Computed values

Task: estimate the HSE06-D3(BJ)//r2SCAN+rVV10 result for the reaction [C6H5N]H* + MoCl5 → [C6H5N]MoCl4* + HCl at a full inhibitor layer of aniline (bound by aniline → C6H6N* + H*; 1.7 per nm²), less one molecule per cell, on bare a-HfO2 (lateral cell area: 1.19 nm²) (remark: not checked against measurements; one patch of a glass that a learned potential made; other bonds change too; the reference layer relaxed to a lower form).
Answer: energy change of reaction from isolated reactants to adsorbed products -3.59 eV and overall energy change of reaction from isolated reactants to isolated products -2.52 eV

Q: What does r2SCAN ΔSCF on r2SCAN+rVV10 geometries give for an S atom (bonded to H and C, and to 2 Ru of the surface) of intact adsorbed EtSH on clean Ru(0001) (θ = 0.99 nm⁻²) (remark: not checked against measurements; at best metastable, as a reacted form is lower)?
A: The core-level S 2p3/2 binding-energy shift (relative to S bonded to H and C in gaseous EtSH, after adding the adsorbate-free surface's work function) is -0.06 eV, the initial-state part of the S 2p3/2 shift (relative to S bonded to H and C in gaseous EtSH, after adding the adsorbate-free surface's work function) is 3.32 eV and the final-state (screening) part of the S 2p3/2 shift (relative to S bonded to H and C in gaseous EtSH, after adding the adsorbate-free surface's work function) is -3.38 eV.

Task: estimate the r2SCAN meta-GGA result for a Ga atom (bonded to 4 O; 3.44 Å from the defect) at an O vacancy holding one H (charge -1; as H on metal; the missing O was bonded to 2 In and 1 Zn; nearest metals In at 1.8 Å, In at 1.8 Å, Zn at 2.0 Å, Ga at 3.0 Å and Ga at 3.4 Å) in a-InGaZnO4 (cooling rate 3 K/ps) (remark: such values missed their lab check; a learned potential made the glass; metals trap two of the electrons, and in HSE06 such forms are almost never as stable as charge +1).
Answer: ⁷¹Ga quadrupolar coupling constant C_Q -19.1 MHz and electric field gradient asymmetry parameter 0.71

Q: What does rev-vdW-DF2 give for scission of surface-bound CHCHCCH into surface-bound C2H2 and CHC on Mo(110) (remark: not checked against measurements)?
A: The ΔE_rxn (species adsorbed separately) is -0.95 eV.

Q: What does r2SCAN ΔSCF on r2SCAN+rVV10 geometries give for a Cl atom (in Cl2OV; bonded to V; one of 2 alike) of the adsorbed product of the step O-H* + VOCl3 → O-VOCl2* + HCl on α-cristobalite SiO2(101) with 4.9 single silanols per nm² (coverage 0.61 per nm²) (remark: not checked against measurements; the product may have lower forms)?
A: The EB(Cl 2p3/2) − EB(Cl 2p3/2, Cl bonded to V in VOCl3 gas) is -0.69 eV, the initial-state contribution to the Cl 2p3/2 core-level shift relative to Cl bonded to V in gas-phase VOCl3 is -0.08 eV and the Cl 2p3/2 final-state shift (screening part only) vs. V-bonded Cl in VOCl3(g) is -0.61 eV.

Q: What does r2SCAN molecular dynamics give for the recoil ejection of SiCl from the surface of Si(111) with one Si-H bond per outermost atom, of which 5.2 per nm² are converted to Si-Cl (T = 0 K, supercell area 1.15 nm², outward normal recoil of the whole SiCl species, with its Si atom 2.07 Å deeper than the topmost atom and 3 Si–Si bonds to the surface) (remark: this method missed its lab check on differences between elements' cohesive energies; the threshold for a recoil of one of its atoms alone could be quite different)?
A: The recoil energy threshold is 8.63 eV and the ratio of the threshold recoil energy Tth to the fixed-atom removal energy E_rem is 1.39.

Q: What does HSE06-D3//r2SCAN+rVV10 give for octafluorocyclobutane adsorbed on bare rutile SnO2(110) (coverage 0.78 × 10¹⁴ cm⁻², molecular state) (remark: not checked against measurements; depends on the slab's thickness)?
A: The adsorption energy, negative when adsorption is favourable is -0.54 eV.

Q: What does transition-state theory on rev-vdW-DF2//r2SCAN+rVV10 give for the reaction N-H* + Ru(C6H6)(chd) → N-Ru(chd)(C6H6·H)* (Ru(C6H6)(chd) = (benzene)(1,3-cyclohexadiene)ruthenium) on NH2/NH-terminated amorphous Si3N4 (4.3 NH2/nm², 4.3 NH/nm²) (supercell area 1.16 nm², p_gas = 10 Pa) (remark: this method missed its lab check on sticking probabilities; a lower path may exist; its edge-sharing tetrahedra may be unusually reactive; one patch of a glass that a learned potential made; the slab has a lower form; with estimated vibrations)?
A: The base-10 logarithm of the unimolecular rate constant from the adsorbed state in s⁻¹ at 250 °C is -3.6.

Task: estimate the r2SCAN+rVV10 result for rutile TiO2 with 2 Ti replaced by Er and 1 oxygen vacancy in a supercell of 16 formula units (minimum-energy configuration among those examined, symmetry P1, at zero applied stress) (remark: not checked against measurements; the rutile cell can't hold a distortion that may lower it).
Answer: mean distance between titanium and its coordinating neighbours 1.931 angstrom, shortest Ti bond length 1.761 angstrom, effective number of neighbours coordinating titanium 5.4, maximum Ti displacement from the ideal position 0.47 angstrom, mean distance between erbium and its coordinating neighbours 2.203 angstrom and shortest Er bond length 2.143 angstrom

Q: What does HSE06 ΔSCF on r2SCAN+rVV10 geometries give for a surface Al atom (bonded to 3 O, and to N of the adsorbate; 0.6 Å above the adsorbate-free surface's top heavy atom; one of 2 alike) beside reacted SiMe2(NMe2)2 (split into C4H12NSi (on Al and O) and C2H6N (on Al)) on bare α-Al2O3(0001) (coverage 0.73 per nm²) (remark: its lab check passed, but had no case like this; its calibration, in a metal, may not carry over; other products may be lower)?
A: The EB(Al 2p3/2) (adsorbate-free surface E_vac = 0, calibrated to one experimental line) is 77.82 eV.

Q: What does r2SCAN with HSE06 band edges give for Mo on Ge's site in diamond-cubic Ge (Fd-3m) (with the pure elements as reservoirs) (remark: an unsure finite-size correction; not checked against measurements)?
A: The defect formation energy E^f for a mid-gap Fermi level is 2.58 eV and the stable charge state q at midgap EF is 0.00 e.

Q: What does one-shot HSE06 on r2SCAN+rVV10 orbitals and geometries give for a free-standing (-111) film of 2 cation layers cut from monoclinic (P21/c) Hf0.5Zr0.5O2 (Hf and Zr in alternate planes, bare) (remark: this method missed its lab check; the k-mesh can miss a band edge)?
A: The E_vac − E_VBM(bulk) on the side with the higher vacuum level is 7.78 eV and the E_vac − E_VBM(bulk) on the side with the lower vacuum level is 7.73 eV.

Task: estimate the HSE06 on r2SCAN geometries result for an extra In atom in amorphous SiO2 with one OH group to six Si (charge +1, mean over cells) (remark: not checked against measurements; the glass is a bond-switching model).
Answer: energy barrier to migrate 10 Å from the most stable site 1.05 eV

Task: estimate the transition-state theory on HSE06-D3(BJ)//r2SCAN+rVV10 result for the reaction O-H* + MoCp2H2 → O-MoH2(C5H5)* + CpH (MoCp2H2 = bis(cyclopentadienyl)dihydridomolybdenum) on hydroxylated ZrO2(-111) in the monoclinic phase, with 4.5 bridging OH/nm² (supercell area 1.33 nm², p_gas = 10 Pa) (remark: r2SCAN+rVV10 missed its lab check on sticking probabilities; includes a rearrangement of the surface).
Answer: activation energy for reaction out of the adsorbed state from the Arrhenius equation at 250 °C 1.46 eV and base-10 logarithm of the unimolecular rate constant from the adsorbed state in s⁻¹ at 250 °C -1.4

Task: estimate the ωB97X-D3(BJ) result for gaseous Ga(OH)3⁻ (doublet, anion of: trihydroxogallium).
Answer: ZPVE 1.046 eV, lowest normal-mode frequency (harmonic) 136 1/cm and highest ν_harm 3867 1/cm

Q: What does RPBE//rev-vdW-DF2 give for the surface reaction SiBr3CH3_ads → SiBr3_ads + CH3_ads on TaSi2(10-12), Si termination (remark: only an estimate, as no saddle converged; further bonds break past the saddle; the reactant is unbound in this method, so this means little)?
A: The activation barrier relative to the adsorbed reactant is 2.11 eV.

Q: What does HSE06 hybrid DFT give for missing O atom with Cl added, near the boundary of amorphous SiO2 on amorphous InGaZnO4 (model 2) (in the amorphous InGaZnO4, 0.5 Å away from interface 1) (remark: one site in one model)?
A: The net spin magnetic moment in charge state +1 is 0.00 Bohr magnetons, the Cl–Si bond length, the shortest bond of the Cl atom, in charge state +1 is 2.129 angstrom and the atomic charge of Cl in the intrinsic atomic orbital basis, charge state +1 is -0.31 e.

Q: What does optB88-vdW//rev-vdW-DF2 give for the elementary step BH2OC(CF3)(CHC(CF3)(O))* → BH2* + hfac* over Rh(211) (hfac: hexafluoroacetylacetonate) (remark: not checked against measurements)?
A: The ΔE_rxn (species adsorbed separately) is 0.19 eV.

Task: estimate the r2SCAN+rVV10 result for the reaction Mo(CO)6 → Mo(CO)5* + CO* (dissociative adsorption) on clean Co(0001) (0.84 nm² slab cell) (remark: this method missed its lab check on barriers; no saddle was found).
Answer: energy barrier measured from the start of the path 0.00 eV

Q: What does harmonic transition-state theory on r2SCAN+rVV10//rev-vdW-DF2 give for scission of surface-bound Al(CH3)Cl2 into surface-bound AlCl2 and CH3 on the Al/Ni termination of NiAl(110) (remark: the same calculation in rev-vdW-DF2 missed its lab check on barriers)?
A: The decadic logarithm of the forward rate coefficient in s⁻¹ at 200 °C is 4.9, the decadic logarithm of the forward rate coefficient in s⁻¹ at 300 °C is 6.2, the decadic logarithm of the forward rate coefficient in s⁻¹ at 400 °C is 7.2, the log10 of the reverse rate constant in s⁻¹ at 300 °C, per site at unit coverages is 8.6 and the log10 of the reactive sticking probability at 300 °C is 0.0.

Task: estimate the r2SCAN+rVV10 result for Ga-doped wurtzite Al0.67Sc0.33N with Ga on 8.33% of cation sites (uniform switching path through layered-hexagonal, (0001) film, ε_biax = +2%, one quasirandom Al28Sc16Ga4N48 cell) (remark: this method missed its lab check; real films switch at far lower fields).
Answer: homogeneous-switching coercive field from the path's steepest slope, forward 14.8 MV/cm and homogeneous-switching coercive field from the path's steepest slope, backward 14.8 MV/cm

Task: estimate the r2SCAN meta-GGA result for a Zn atom (bonded to 4 O; 3.75 Å from the defect) at interstitial H (charge -1; as a hydroxyl; nearest metals Zn at 2.5 Å, Zn at 2.7 Å, Zn at 2.8 Å, Ga at 2.9 Å and Ga at 3.0 Å) in non-crystalline Ga-Zn oxide of metal composition Ga:Zn = 1:2 (remark: such values missed their lab check; a learned potential made the glass; it may ionize in a larger cell; metals trap two of the electrons, and in HSE06 such forms are almost never as stable as charge +1; the sign means little, as η is near 1).
Answer: C_Q (e²qQ/h) of ⁶⁷Zn -13.5 MHz and electric field gradient asymmetry parameter 0.91

Q: What does r2SCAN meta-GGA give for a Zn atom (bonded to 4 O; 3.50 Å from the defect) at an O vacancy holding one H (charge +1; as H on metal; the missing O was bonded to 1 In and 3 Zn; nearest metals In at 1.9 Å, Zn at 2.0 Å, Zn at 2.0 Å, Zn at 2.3 Å and Zn at 3.4 Å) in non-crystalline In-Zn oxide of metal composition In:Zn = 1:3 (remark: such values missed their lab check; a learned potential made the glass; includes a lasting rearrangement of the glass; the sign means little, as η is near 1)?
A: The C_Q (e²qQ/h) of ⁶⁷Zn is 9.9 MHz and the electric field gradient asymmetry parameter is 0.99.

Q: What does HSE06 on r2SCAN geometries give for an O vacancy holding one H (charge 0; as H on metal; the missing O was bonded to 1 Ga and 3 Zn; nearest metals Zn at 2.0 Å, Zn at 2.0 Å, Ga at 2.0 Å, Zn at 2.1 Å and Zn at 3.6 Å) in amorphous Ga-Zn oxide (Ga:Zn = 1:1) (remark: not checked against measurements; a learned potential made the glass; this form is never the stable one in HSE06)?
A: The In, Ga and H hyperfine-induced ESR width (SD of the full spectrum about its centre) is 80.9 mT, the standard deviation of the full EPR spectrum due to In, Ga and H hyperfine splittings excluding the largest-contributing nucleus is 4.5 mT and the unpaired-spin participation ratio relative to the cell size (about 160 atoms) is 0.038.